First-principles data

Compound; Case; Theory; Remark; QCC C_Q for In-115 [MHz]
amorphous InZnO_x (In/Zn = 5/1); "In atom (bonded to 5 O; 2.71 Å from the defect) at an O vacancy (charge +2; the missing O was bonded to 3 In; nearest metals In at 2.1 Å, In at 2.1 Å, In at 2.7 Å, Zn at 3.0 Å and In at 3.8 Å)"; HSE06 on r²SCAN geometries; "such values missed their lab check, which had only other elements; a learned potential made the glass"; -339